DFT results

We ran r2SCAN on LaRh2Sb in R-3m, No. 166 (remark: metallic, and in good metals electrons carry most of the heat) and found that its Pugh ratio (K/G) is 3.61, its speed of sound (longitudinal) is 3.83 km/s, its shear-wave speed c_s is 1.72 km/s, its Debye-averaged speed of sound is 1.94 km/s, its Debye temperature is 208 K and its minimal lattice thermal conductivity (k_min) is 0.52 W m-1 K-1.